Crystal & Space group & Case & Method & Result \\
\hline
C$_2$EuNaO$_6$ & #26 & - & HSE & theoretical band-gap energy 2.19 eV \\
V4Cr5Al & P4/mmm & - & r²SCAN & average interband ε₂ between 800 and 2500 nm 21 \\
Sc4RuCu2In & R-3m & 99Ru Mössbauer spectrum & r²SCAN & isomer shift at Ru nuclei with respect to a metallic Ru absorber 0.20 mm/s; Ru Mössbauer quadrupole coupling constant e²qQ 0.35 mm/s; zz component of the Ru electric-field-gradient tensor in its principal axis system 4.48 ×10²¹ V/m²; η$_Q$(Ru) 0.00 \\
TiPd5 & Cmmm & - & r²SCAN & real part ε$_1$ of the complex permittivity for 633 nm light -5.3; ε″(633 nm) 44 \\
tetragonal GeP & I4mm & - & r²SCAN & electronic density of states at the Fermi level N(E$_F$) 0.20 per eV per atom \\
C$_{19}$H$_{24}$Cl$_2$N$_2$O$_9$ & #1 & - & r²SCAN+rVV10 & formation energy relative to the convex hull 503 meV/atom; E$_{coh}$ 4.44 eV per atom; crystallographic density D$_x$ 1.57 g/cc \\
RbK3(TeO3)2 & P321 & - & r²SCAN & energy separation between the two highest valence bands 0.15 eV \\
MoSn$_2$Ti$_3$ & #65 & - & r²SCAN & ⟨V$_{Bader}$⟩(Ti) 11.9 Å³; ⟨V$_{Bader}$⟩(Mo) 21.9 Å³; ⟨V$_{Bader}$⟩(Sn) 24.5 Å³ \\
Ti3Rh2Sn3 & P-62m & - & r²SCAN & real part ε$_1$ of the complex permittivity for 633 nm light 1.5; ε″(633 nm) 23 \\
BiPd$_9$Zr$_2$ & #123 & - & r²SCAN & reflectance at 450 nm 63 %; reflectance at 550 nm 62 %; reflectance at 633 nm 55 %; reflectance at 650 nm 55 % \\
Si$_2$SnTe$_6$ & #15 & - & r²SCAN+rVV10 & ⟨V$_{Bader}$⟩(Sn) 27.5 Å³; ⟨V$_{Bader}$⟩(Si) 17.1 Å³; ⟨V$_{Bader}$⟩(Te) 38.2 Å³ \\
C$_{10}$H$_{12}$ClCuNO$_4$ & #2 & - & r²SCAN+rVV10 & mean atomic volume 9.5 Å3/atom \\